Calculated properties

bare TiN(100), reaction Ru(EtCp)2 → C14H17Ru* + H* (by C-H scission, on the surface's metal atoms; Ru(EtCp)2 = bis(ethylcyclopentadienyl)ruthenium) at a full inhibitor layer of 1-octanethiol (bound by OctSH → C8H17S* + ½ H2; 5.6 per nm²), 1.78 nm² cell / optB88-vdW//r2SCAN+rVV10 (remark: not checked against measurements; from a constrained structure, not a true saddle; its electronic state is in doubt) / ETS − EIS, with the adsorbed state as initial state (IS): 7.20 eV
a-HfO₂ slab with 6.7 surface OH per nm², HfCl4 adsorbed on a full inhibitor layer of hexafluoroacetylacetone (enol) (bound by Hhfac + OH* → C5HO2F6* + H2O; 2.5 per nm²), less one molecule per cell,, in-plane cell area 1.19 nm² / optB88-vdW//r2SCAN+rVV10 (remark: not checked against measurements; includes a rearrangement of the surface; one patch of a glass that a learned potential made; the reference layer relaxed to a lower form) / ΔE_ads for the molecularly adsorbed state (negative = stable): -1.42 eV
a-SiO₂ slab with 4.1 surface OH per nm², Mo(CO)6 adsorbed on a full inhibitor layer of octylphosphonic acid (bound by OctPO3H2 + OH* → PC8H18O3* + H2O; 4.1 per nm²), in-plane cell area 1.45 nm² / ωB97M-V//r2SCAN+rVV10 (remark: not checked against measurements; one patch of a glass that a learned potential made; the slab has a lower form) / ΔE_ads for the molecularly adsorbed state (negative = stable): -0.56 eV